Simulation summary

- O-deficient, Cd-doped monoclinic Hf0.5Zr0.5O2 (P21/c), 6.25% of cation sites holding Cd and 3.12% of O sites empty for charge neutrality, unstressed, disorder represented by a single Hf15Zr15Cd2O62 quasirandom cell: r²SCAN+rVV10 average Bader charge of Cd 1.32 e, average Bader charge of Hf 2.72 e, average Bader charge of Zr 2.68 e, average Bader charge of O -1.35 e